Simulation summary

elementary step Al(CH₃CH(CH₂)CH₃)2(Me-amd)* → Al(CH₃CH(CH₂)CH₃)2* + Me-amd* on the mixed Al/Ir termination of IrAl(110), Me-amd: N,N'-dimethylacetamidinate by rev-vdW-DF2 (remark: the saddle has no imaginary mode on a rigid slab) → Al-N bond length in the transition state (breaking bond) 3.56 Å, transition-state net Bader charge of the adsorbate 0.06 e, zero-point energy correction to the forward activation energy -0.03 eV
complex of RhH(CH₂CHCH₂)₂ with SiHCl₂CH₂CHCH₂ formed when Rh(CH₂CHCH₂)₃ and SiH₂Cl₂ exchange ligands in the gas phase, S = 0 by PW6B95-D3(BJ)//ωB97X-D3(BJ) (remark: not checked against measurements) → 298 K enthalpy referenced to the isolated reactants -56.3 kJ/mol
freestanding 1T-HfS₂ monolayer with one Au adatom by dielectric-dependent range-separated hybrid r2SCAN (remark: a shallow level, mostly set by the cell's size; depends on the cell's size; such values missed their lab check) → trap level Et − Ev (+/0) 2.35 eV, trap depth Ec − Et (+/0) 0.70 eV, position of the +1/0 defect transition level relative to E_vac -5.14 eV
vapor-phase oxidative addition (OA) step Pt(CH₃)₂ + HI → PtH(CH₃)₂I by ωB97X-D3(BJ) → ΔSr(T = 298 K, P = 1 bar) -134.7 J/(mol K), vibrational zero-point term in ΔrH 14.5 kJ/mol
ZrCuGe [Pnma, orthorhombic], r²SCAN meta-GGA geometry, axes labelled c, a, b from longest to shortest by LAK → ρλ along the a axis at constant λ 14.3 ×10⁻¹⁶ Ω m², ρ₀λ product along b (constant mean free path approximation) 24.6 ×10⁻¹⁶ Ω m², ρλ along the c axis at constant λ 25.4 ×10⁻¹⁶ Ω m², ρ·λ (constant-MFP model, with ρ taken as 3/Tr σ) 20.0 ×10⁻¹⁶ Ω m²
hydrogenated amorphous silicon-carbon alloy (a-SiC:H) with 42 at.% H (model composition Si₄₀C₄₄H₆₀), reaction Si-H + HCl → Si-Cl + H2 of one molecule with one Si-H bond, at one 1.49 Å bond picked for a low transition state, with the attacked Si bonded to 1 H and 3 C, and the leaving H to 1 Si, in the product by r2SCAN+rVV10 (remark: the glass is a bond-switching model) → net charge on the attacked Si by Bader partitioning 2.79 e, atoms-in-molecules (AIM) net charge of the molecule's chlorine -0.79 e
beta-Si₃N₄, B_Si-Hᵢ pair, charge -1, spin 1/2, about C1 symmetry, nucleus: Si with 4 N at 1.73 to 1.76 Å, 2.63 Å from the atom with the most spin by HSE (remark: this charge is never the stable one; the isotropic part lacks core polarization) → weakest principal silicon-29 hyperfine coupling -2.07 MHz, median-magnitude eigenvalue of A(²⁹Si) -2.37 MHz, largest-magnitude principal component of A(²⁹Si) -3.45 MHz
nitrided SiO2 on 4H-SiC(11-20), C atom (bonded to 4 Si at 1.87 to 1.90 Å; 2.2 Å into the 4H-SiC from the interface) in a stack by PBEsol ΔSCF on HSE06 geometries (remark: atoms' shifts narrowly missed their lab check; one small model of the interface) → carbon 1s binding energy minus its average over the interior of the 4H-SiC 0.15 eV, initial-state C 1s CLS relative to the 4H-SiC interior mean 0.02 eV, C 1s final-state shift vs. the mean BE inside the 4H-SiC 0.13 eV
aqueous cleavage of the Si-O bond of SiH-O at a corner of the cage Si4O6, whose other corners bear H (a cluster model of hydrogen silsesquioxane) by OH⁻, microsolvated by 3 extra waters, 1 mol/L etchant, associative route by r2SCAN-D4/SMD//B3LYP-D4 (remark: this method missed its lab check; the change with temperature is unreliable; rough, as its top isn't a saddle) → log₁₀(k_TST/s⁻¹) per bond (80 °C, [etchant] = 1 M) 5.3
RuO2 [P42/mnm], neutral O vacancy, removed O referred to the pure element by r2SCAN+rVV10 on rescaled r2SCAN geometries (remark: not checked against measurements; run without spin, though r2SCAN would give the crystal moments) → ΔEf 4.15 eV
zinc-blende SiGe [F-43m], vacancy of Ge next to interstitial O, an ordered alloy, charge 0, atom: O with 2 Si at 1.69 Å, part of the defect by r2SCAN ΔSCF (remark: such values missed their lab check; one k-point can split like atoms by about 0.3 eV) → O 1s core-level binding energy shift relative to interstitial O in charge state 0 0.89 eV, initial-state O 1s binding-energy shift with respect to the O interstitial with charge 0 0.93 eV, core-hole screening contribution to the O 1s binding-energy shift with respect to the oxygen interstitial with charge 0 -0.04 eV
HfO₂/SiO₂/Si(001), O atom (bonded to 1 Si at 1.61 Å and 2 Hf at 2.11 to 2.26 Å; 0.4 Å into the amorphous SiO2 from the SiO2/HfO2 interface nearest the channel's lower face) in a stack by HSE (remark: one small model of the interface) → ground-state intrinsic atomic orbital (IAO) charge on the oxygen atom -0.85 e